| Compound | Space group | System | measured | Method | Remark | Result |
|---|---|---|---|---|---|---|
| Be₅As₂Se₂ | P4̄m2, tetragonal | - | - | diffusion Monte Carlo on cohesion (with LDA's fixed nodes) | - | diffusion Monte Carlo cohesive energy 3.61 eV per atom |
| AlAgMg | Cmcm, orthorhombic | - | - | r2SCAN meta-GGA | - | formation energy per atom -0.15 eV per atom |
| Mg₄O₉As₂ | P4̄m2, tetragonal | - | - | DFT (PBE) | - | calculated E_g (direct) 1.86 eV |
| post-perovskite sodium nickel trifluoride | - | - | - | r2SCAN+rVV10 | - | formation energy per atom -2.59 eV per atom |
| V₂NdBaO₆ | P4/mmm, tetragonal | - | - | DFT (PBE) | 4f moments left out | maximum local moment m_max 0.98 μ_B; J_s 0.00 T; absolute DOS spin polarization at E_F 0.0 %; magnetic energy difference ΔE = E_other − E_FM (lowest-energy other order) -67 meV per magnetic atom |
| MnAg₂O₄Cl | P4/nmm, tetragonal | - | - | HSE06 hybrid DFT | - | calculated E_g (direct) 0.73 eV |
| nickel digermanide (NiGe₂) | Fm3̄m, cubic | - | - | r2SCAN meta-GGA | - | magnetization M 0.00 μB/atom |
| Ba4Lu2Ti2O11 | Fmm2 | - | - | HSE06 hybrid DFT | - | magnetization M 0.00 μB/atom |
| UKOF₅ | I4mm, tetragonal | - | - | r2SCAN meta-GGA | - | electronic contribution to the dielectric constant from r2SCAN 1.80 |
| Ba2PdTeO6 | Fm-3m | - | - | HSE06 hybrid DFT | - | calculated E_g (direct) 1.66 eV |
| CrNi₂K₂F₉ | P4mm, tetragonal | - | - | DFT (PBE) | - | ρ_calc 3.59 g/cm3; energy relative to competing phases 54 meV atom⁻¹; E_coh 4.13 eV per atom; DOS at the Fermi level 0.15 per eV per atom |
| Al₄Mo | C2, monoclinic | - | Al4Mo (Cm): density = 4.287 g/cm³ (X-ray) | r2SCAN meta-GGA | - | ρ_calc 4.47 g/cm3; energy relative to competing phases 33 meV atom⁻¹; E_coh 4.27 eV per atom; DOS at the Fermi level 0.33 per eV per atom |
| LiKF₂ | C2/c, monoclinic | - | - | HSE06 hybrid DFT | - | calculated E_g (direct) 8.67 eV |
| Lu₃O₄I | P4/mmm, tetragonal | - | - | DFT (PBE) | - | average volume per atom 17.5 Å^3/atom |
| MgFe3Co3P4 | P-6m2 | - | - | r2SCAN meta-GGA | - | average volume per atom 11.4 Å^3/atom |
| Ta₂O₄TeI | Cm, monoclinic | - | - | r2SCAN meta-GGA | - | average volume per atom 20.6 Å^3/atom |
| iron triiodide (FeI₃) | C2/m, monoclinic | - | - | r2SCAN+U+rVV10 | - | maximum local moment m_max 3.77 μ_B; J_s 0.00 T; magnetic energy difference ΔE = E_other − E_FM (lowest-energy other order) -70 meV per magnetic atom |
| TaNiCsSe₃ | Cmcm, orthorhombic | NM calculation | - | r2SCAN meta-GGA | - | bulk modulus 45 GPa |
| BiSnGaBa | I4/mmm, tetragonal | - | - | r2SCAN meta-GGA | - | magnetization M 0.00 μB/atom |
| WLu | Pm3̄m, cubic | - | - | r2SCAN meta-GGA | - | ρ_calc 14.11 g/cm3; energy relative to competing phases 809 meV atom⁻¹; E_coh 5.34 eV per atom; DOS at the Fermi level 0.99 per eV per atom |
| Ga₂Fe₂MgN₅ | C2, monoclinic | - | - | r2SCAN meta-GGA | - | average volume per atom 11.4 Å^3/atom |
| Li4BN2(N3) | P4/mmm | - | - | r2SCAN+rVV10 | - | formation energy per atom -0.63 eV per atom |
| V2F9 | R-3 | - | - | r2SCAN+U | - | average volume per atom 17.3 Å^3/atom |
| Pd₂MgEu₂ | Immm, orthorhombic | - | - | DFT (PBE) | - | calculated E_g 0.00 eV |
| PtCs₂As₂ | Cmcm, orthorhombic | - | - | HSEsol | - | average volume per atom 33.0 Å^3/atom |
| ReNbO₅Cl₂ | Cm, monoclinic | - | - | r2SCAN+rVV10 | - | magnetization M 0.00 μB/atom |
| CoNiF₅ | C2, monoclinic | - | - | r2SCAN+U | - | magnetization M 0.00 μB/atom |
| RuBiBr | P6₃/m, hexagonal | - | - | DFT (PBE) | - | average volume per atom 29.9 Å^3/atom |
| lead(II) metasilicate (PbSiO₃) | Pbcm, orthorhombic | - | PbSiO3 (phase not stated): formation enthalpy = -273.7 kcal/mol (298 K) | r2SCAN+rVV10 | - | formation energy per atom -2.32 eV per atom |
| Pd₂KF₅ | Imma, orthorhombic | - | - | r2SCAN meta-GGA | - | maximum local moment m_max 1.36 μ_B; J_s 0.00 T; magnetic energy difference ΔE = E_other − E_FM (lowest-energy other order) -7 meV per magnetic atom |
| AuCuRb₂I₆ | C2/m, monoclinic | - | - | HSEsol | - | calculated E_g (direct) 1.62 eV; ρ_calc 5.01 g/cm3; energy relative to competing phases 13 meV atom⁻¹ |
| Ag₃Cl₂F₄ | C2/m, monoclinic | - | - | r2SCAN meta-GGA | - | magnetization M 0.00 μB/atom |